Simulation summary

We ran DFT-LDA on a neutral Ti-on-Mo antisite defect (TiMo) in hexagonal MoTiN<sub>2</sub> in P6<sub>3</sub>/mmc (32 atoms per supercell) and found that its DOS within ~0.4 eV of E<sub>F</sub> is 0.550 states/eV per atom.

When Ga2AlAs3 in P3m1 is calculated with HSE06 hybrid DFT, the calculated smallest valence-to-conduction band gap at the same k-point is 1.612 eV.

We ran DFT (PBEsol) on a (11-20) slab of ferroelectric lithium niobate in R3c (slab thickness = 10.1 Å) and found that its electron affinity χ is 3.8 eV. Measurements on LiNbO3 (R3c) find an electron affinity of 1.5 eV.

We ran DFT (PBEsol) on a slab model of the (100) surface of PaSb<sub>2</sub> (protactinium diantimonide) (approximately 9 Å thick) and found that its ionization potential (IP) is 4.4 eV.

We ran DFT (PBEsol) on a (110) slab of cubic CoIn in Pm-3m (slab thickness = 13.0 Å) and found that its largest on-site spin moment is 0.121 μ_B.

When trigonal InSc<sub>2</sub>N<sub>3</sub> in P-3m1 is calculated with MACE-MPA-0 (machine-learned potential), the mean atomic volume is 12 A^3/atom.

When orthorhombic CoBr<sub>2</sub>Cl in Cmcm is calculated with DFT (PBE) (remark: doubtful: it includes the strain energy of another functional's geometry), the CoCl<sub>3</sub>–CoBr<sub>3</sub> mixing energy (P63/mcm endmembers as reference) is -1.968 meV atom⁻¹.

When rhombohedral Al<sub>2</sub>Cs<sub>2</sub>S<sub>3</sub>O in R-3m is calculated with DFT (PBE), the ΔE<sub>f</sub> is -1.5 eV per atom.

When Y4Bi3Sb in Pm-3m is calculated with MACE-MPA-0 (machine-learned potential), the incompressibility is 53 GPa.

We ran Stillinger-Weber (force field) on Cd3S2Se in P3m1 and found that its mean atomic volume is 26 A^3/atom.

When a 2D slab of 1T-ferrous chloride in P-3m1 (1-layer-thick film) is calculated with rev-vdW-DF2, the ΔE<sub>f</sub> is -0.8 eV per atom.

When a neutral H interstitial defect (H<sub>i</sub>) in monoclinic ordered Ta<sub>0.8</sub>Nb<sub>0.2</sub>C in C2/m (30-site supercell, all Δμ = 0 relative to the elemental phases) is calculated with PET-OMat-S (machine-learned potential), the energy of formation is 1.9 eV.

We ran revPBE on a Hf substitutional on La (HfLa) (5-fold site) in tetragonal BiLa<sub>2</sub> in I4/mmm (substituted fraction x = 1/20) (remark: doubtful: it includes the strain energy of another functional's geometry) and found that its substitution energy is 2.4 eV.

We ran r2SCAN meta-GGA on In substituting for Au in SrAuSi3 in I4mm (1 in 5) (remark: doubtful: it includes the strain energy of another functional's geometry) and found that its substitution energy is 1.6 eV.

When the (010) surface of NiSi in Pmmn (11.4 Å film) is calculated with vdW-DF-cx (remark: doubtful: it includes the strain energy of another functional's geometry), the surface energy γ is 2.1 J/m².

We ran PET-OMAD-S (machine-learned potential) on monoclinic Al<sub>2</sub>Hf<sub>6</sub>CN in C2/m and found that its G<sub>Hill</sub> is 80.85 GPa, its Young's modulus (Voigt–Reuss–Hill average) is 201.9 GPa, its largest normal-mode wavenumber at the simulation cell's Brillouin-zone center is 589.8 cm^-1, its Hf<sub>3</sub>AlN–Hf<sub>3</sub>AlC mixing energy (Cmcm endmembers as reference) is -1.191 meV atom⁻¹, its Poisson's ratio from the Hill-averaged bulk and shear moduli is 0.249 and its longitudinal sound speed in the polycrystalline material is 4.596 km s⁻¹.